Calculated properties

transition state of the gas-phase protolysis Pt(CH3O)(MeCp)(CH3)2 + CH3OH → Pt(CH3O)2(MeCp)(CH3) + CH4, along the singlet reaction coordinate
functional: ωB97X-D3(BJ)
interatomic distance R(H-C) of the incipient bond: 1.30 Å
forming-bond H-C Mayer BO: 0.53

reactant complex of the gas-phase reaction Ru(C2H5)Cp(CO)2 + Si(OH)(OSiH3)3 → Ru(OSi(OSiH3)3)Cp(CO)2 + C2H6, singlet; second reactant: a molecular model of a lone silanol; surface modeled: silica
functional: ωB97X-D3(BJ)
H–C separation for the bond created by the reaction: 2.57 Å
bond order (Mayer) of the H–C bond formed on going from reactants to products: 0.00

reactant complex (RC) of the protolysis Ta(CH3)2(NH2)Cl2(g) + NH3(g) → Ta(CH3)(NH2)2Cl2(g) + CH4(g), multiplicity: singlet
functional: ωB97X-D3(BJ)
H–C separation for the bond created by the reaction: 2.61 Å
bond order (Mayer) of the H–C bond formed on going from reactants to products: 0.00